First-principles data

With r2SCAN+rVV10, we obtain for a surface Al atom (bonded to 3 N, and to I of the adsorbate; level with the adsorbate-free surface's top heavy atom) beside intact adsorbed SiH2I2 on clean (10-10) surface of AlN (adsorption density 1.08 nm⁻²) (remark: at best metastable, as a reacted form is lower) a d_min(Al–N) of 1.80 angstrom, a d_max(Al–N) of 1.89 angstrom and an interatomic distance of the Al-I bond (substrate to adsorbate) of 2.66 angstrom.